Computed values

* tetragonal Co2OI2 (I4/mmm): r2SCAN+U+rVV10 net magnetic moment 0.00 μB/atom